DFT results

We ran ωB97M-V//ωB97X-D3(BJ) on the gas-phase dissociative electron attachment e⁻ + CHBrI2 → CHBrI + I⁻ (remark: not checked against measurements) and found that its thermochemical threshold energy at 0 K is -1.07 eV.